DFT results

r2SCAN+rVV10 predicts that acetic acid adsorbed on 4H-SiC(000-1), with one H on each top C atom (coverage 1.02 per nm², intact) has a closest-contact distance between adsorbate O and surface H atoms not bonded to each other of 2.55 Å, a maximum change in C–H bond length upon adsorption of 0.003 Å, a maximum change in C–O bond length upon adsorption of 0.002 Å and a maximum change in O–H bond length upon adsorption of 0.001 Å.

r2SCAN+rVV10 gives CoCp(CO)2 adsorbed on Si(110), with one H on each top Si atom (molecularly adsorbed at 0.80 per nm²) a closest-contact distance between adsorbate O and surface H atoms not bonded to each other of 2.71 Å, a maximum change in Co–C bond length upon adsorption of -0.037 Å and a largest Δd(C-C) on adsorption of -0.024 Å.